r²SCAN run on F diffusion along the Σ = 5 symmetrical [001] tilt boundary on the (210) plane in body-centred cubic W (remark: this method missed its lab check) finished: segregation energy from its most stable site in bulk W (negative if bound) = -3.45 eV